Calculated properties

Calculations on gaseous RuI (name: ruthenium monoiodide) with ωB97M-V//ωB97X-D3(BJ) yield a Ru 5s weight in the excess-electron MO of the relaxed anion of 68 %, an I 5p weight in the excess-electron MO of the relaxed anion of 13 %, a contribution from outside the free atoms' occupied shells to the extra electron's orbital in the optimised anion of 13 % and an excess-electron orbital RMS radius (optimised anion) of 2.4 angstrom.